Simulation summary

## Hg3Zn2Te5 (F222), As substituting for Te (site 2 of 3), 1 in 15
MACE-MPA-0 (machine-learned potential) results
substitution energy E_sub: 0.71 eV

## Ti3TaMo8 (Immm), W substituting for Mo (next to 4 Mo, 1 Ta and 3 Ti), 1 in 24
optB88-vdW results
remark: doubtful: it includes the strain energy of another functional's geometry
substitution energy E_sub: 0.12 eV